DFT results

| formula | symmetry | system | functional | result |
|---|---|---|---|---|
| In3GaTe4 | Pmmm | -1.6% uniaxial strain along [010] | r²SCAN | density of electronic states g(E) within roughly 0.2 eV on either side of the Fermi level 0.416 states/eV per atom; energy relative to the unstrained structure 1.701 meV per atom; uniaxial stress (tension positive) -1.285 GPa |
| Ba2NiAg3Si2 | No. 156 | P = 2 GPa | HSEsol+SOC | density of electronic states g(E) within roughly 0.2 eV on either side of the Fermi level 0.311 states/eV per atom |
| Hf2MoSe2Te4 | No. 156 | - | DFT-LDA | density of electronic states g(E) within roughly 0.2 eV on either side of the Fermi level 0.404 states/eV per atom |
| CrIr5As | P4/mmm | - | r²SCAN | density of electronic states g(E) within roughly 0.2 eV on either side of the Fermi level 0.548 states/eV per atom; DOS spin polarization near E_F 22.61 %; maximum local spin moment 1.834 Bohr magnetons |